Simulation summary

Task: estimate the r2SCAN+SOC result for the neutral copper self-interstitial in La-Pt-Cu compound La₄Pt₃Cu in Pmm2, #25 (32-atom host supercell, chemical potentials taken from the elemental phases) (remark: doubtful: it includes the strain energy of another functional's geometry).
Answer: formation energy 0.8 eV

Q: What does r2SCAN give for a neutral Sn-on-Cu antisite (site 1 of 4) in PdAu2Cu4Sn5 in P3m1 (36-atom cell, from the pure elements) (remark: doubtful)?
A: The formation energy is 1.1 eV.

Task: estimate the rev-vdW-DF2 result for a neutral Zn-on-Ir antisite in IrPdZnSn in I-4m2 (32-atom cell, from the pure elements) (remark: doubtful: it includes the strain energy of another functional's geometry).
Answer: formation energy 1.1 eV

Task: estimate the r2SCAN+SOC result for a neutral Te vacancy (site 3 of 3) in Cu2GeTe3 in Cc (36-atom cell, from the pure elements) (remark: doubtful: it includes the strain energy of another functional's geometry).
Answer: formation energy 1.6 eV

Task: estimate the SevenNet-l3i5 (machine-learned potential) result for a neutral iridium vacancy defect in Ca-Ir-Rh compound Ca₂IrRh₃ in R3̄m, #166 (24-atom host supercell, chemical potentials taken from the elemental phases).
Answer: formation energy 1.5 eV

Task: estimate the SCAN+rVV10 result for a neutral carbon antisite on the nitrogen site (site 1 of 2) in ordered Hf₂.₅Zr₀.₅C₂N in P3m1, #156 (48-atom host supercell, chemical potentials taken from the elemental phases) (remark: doubtful: it includes the strain energy of another functional's geometry).
Answer: formation energy 1.9 eV

Q: What does HSE06 give for the neutral gold self-interstitial in Yb-Au compound Yb₅Au₃ in I4/mcm, #140 (supercell size: 32 atoms, chemical potential limit: Yb-rich) (remark: doubtful: it includes the strain energy of another functional's geometry)?
A: The formation energy is 2.1 eV.

Q: What does PET-OMat-S (machine-learned potential) give for a neutral silicon vacancy defect in ordered Sn₀.₂₅Ge₀.₆₂₅Si₀.₁₂₅ in Cm, #8 (32-atom host supercell, chemical potentials taken from the elemental phases)?
A: The formation energy is 1.2 eV.

Task: estimate the PBEsol result for a neutral zirconium vacancy defect in ZrHfN₂O in I4mm, #107 (25-atom host supercell, chemical potentials taken from the elemental phases) (remark: doubtful).
Answer: formation energy 13.7 eV

Task: estimate the LAK result for a neutral tin vacancy defect (next to 3 Si and 1 Sn) in Si₇Ge₄Sn₃ in Cm, #8 (42-atom host supercell, chemical potentials taken from the elemental phases) (remark: doubtful: it includes the strain energy of another functional's geometry).
Answer: formation energy 2.7 eV

Q: What does LDA give for a neutral yttrium antisite on the scandium site (site 2 of 4) in YSc₄AlN₆ (yttrium scandium aluminum nitride) in Cm, #8 (24-atom host supercell, chemical potentials taken from the elemental phases) (remark: doubtful: it includes the strain energy of another functional's geometry)?
A: The formation energy is 0.8 eV.

Q: What does r2SCAN+rVV10 give for the neutral calcium self-interstitial in Mn₂CaNAs in Cmcm, #63 (30-atom host supercell, chemical potentials taken from the elemental phases) (remark: doubtful: it includes the strain energy of another functional's geometry)?
A: The formation energy is 4.6 eV.

Task: estimate the PET-OMat-S (machine-learned potential) result for a neutral scandium antisite on the magnesium site in Mg-Sc-Zn compound Mg₂ScZn₉ in C2/m, #12 (36-atom host supercell, chemical potentials taken from the elemental phases).
Answer: formation energy -0.9 eV

Task: estimate the mBEEF result for the neutral silicon self-interstitial in Rh₆SrGe₃Si in P6̄m2, #187 (33-atom host supercell, chemical potentials taken from the elemental phases) (remark: doubtful: it includes the strain energy of another functional's geometry).
Answer: formation energy 2.2 eV

Q: What does HSE06 give for a neutral silicon vacancy defect (6-fold site) in Sc₃Si₅ (scandium silicide) in P31m, #157 (supercell size: 24 atoms, chemical potential limit: Sc-rich) (remark: doubtful: it includes the strain energy of another functional's geometry)?
A: The formation energy is -0.5 eV.

Q: What does r2SCAN give for the neutral scandium self-interstitial in Y₃Sc₅N₈ (yttrium scandium nitride) in C2/m, #12 (32-atom host supercell, chemical potentials taken from the elemental phases) (remark: doubtful)?
A: The formation energy is 5.6 eV.

Task: estimate the r2SCAN result for a neutral tellurium antisite on the selenium site (site 3 of 5) in ordered Cd₀.₈₇₅Zn₀.₁₂₅Se₀.₆₂₅Te₀.₃₇₅ in P3m1, #156 (48-atom host supercell, chemical potentials taken from the elemental phases).
Answer: formation energy 0.4 eV

Task: estimate the rVV10 result for a neutral Te-on-Mo antisite (site 2 of 3) in Mo6MnTe6 in C2/m (26-atom cell, from the pure elements) (remark: not the ground state).
Answer: formation energy 2.4 eV

Task: estimate the PBEsol result for a neutral O vacancy (site 1 of 3) in InScO3 in R3m (35-atom cell, from the pure elements).
Answer: formation energy 6.3 eV

Task: estimate the PBEsol result for a neutral Sc vacancy (site 2 of 2) in YScO3 in R3 (30-atom cell, from the pure elements).
Answer: formation energy 12.8 eV

Q: What does r2SCAN give for the neutral oxygen self-interstitial in NbWIrO₉ (niobium tungsten iridium oxide) in P3, #143 (36-atom host supercell, chemical potentials taken from the elemental phases)?
A: The formation energy is 1.2 eV.

Q: What does r2SCAN+rVV10 give for a neutral tantalum antisite on the hafnium site (next to 6 Te) in TaHf₂Se₃Te₃ in P3m1, #156 (36-atom host supercell, chemical potentials taken from the elemental phases) (remark: doubtful: it includes the strain energy of another functional's geometry)?
A: The formation energy is 1.6 eV.

Q: What does PBEsol give for a neutral sulfur vacancy defect in NaAuS (sodium gold sulfide) in P6₃/mmc, #194 (24-atom host supercell, chemical potentials taken from the elemental phases) (remark: doubtful: the cell's symmetry or starting geometry may have kept it from a lower structure)?
A: The formation energy is 2.1 eV.

Task: estimate the MACE-MPA-0 (machine-learned potential) result for a neutral phosphorus antisite on the ruthenium site in TaRuP (tantalum ruthenium phosphide) in Pnma, #62 (24-atom host supercell, chemical potentials taken from the elemental phases).
Answer: formation energy 2.3 eV

Q: What does r2SCAN give for a neutral Pb vacancy (site 1 of 2) in Pb4SnTe5 in Immm (30-atom cell, from the pure elements)?
A: The formation energy is 1.7 eV.

Q: What does PET-OMat-S (machine-learned potential) give for the neutral lanthanum self-interstitial in Ca-La-Zn compound CaLa₂Zn in P4/mmm, #123 (32-atom host supercell, chemical potentials taken from the elemental phases)?
A: The formation energy is 1.4 eV.

Q: What does HSE06 give for a neutral copper antisite on the aluminum site in Zr-Cu-Al compound ZrCuAl₂ in C2/m, #12 (36-atom host supercell, chemical potentials taken from the elemental phases) (remark: doubtful: it includes the strain energy of another functional's geometry)?
A: The formation energy is 0.6 eV.

Task: estimate the SevenNet-0 (machine-learned potential) result for a neutral Li interstitial in MgHfTi2O7 in C2 (33-atom cell, from the pure elements).
Answer: formation energy -0.9 eV

Task: estimate the PET-OMat-S (machine-learned potential) result for a neutral selenium antisite on the sulfur site (site 2 of 5) in a sheet of TiHf₂S₅Se (27-atom host supercell, chemical potentials taken from the elemental phases).
Answer: formation energy 0.3 eV

Task: estimate the r2SCAN result for a neutral oxygen vacancy defect (site 1 of 2) in CdO (cadmium oxide) in Pmmn, #59 (supercell size: 24 atoms, chemical potential limit: Cd-rich).
Answer: formation energy 0.4 eV

Task: estimate the rev-vdW-DF2 result for a neutral Ta vacancy in Ta2Ru3In in P4/mmm (24-atom cell, from the pure elements) (remark: doubtful: it includes the strain energy of another functional's geometry).
Answer: formation energy 1.9 eV

Task: estimate the WC result for a neutral lithium interstitial defect in BaLaAuTe₃ (barium lanthanum gold telluride) in P2₁/m, #11 (24-atom host supercell, chemical potentials taken from the elemental phases) (remark: doubtful: it includes the strain energy of another functional's geometry).
Answer: formation energy -0.8 eV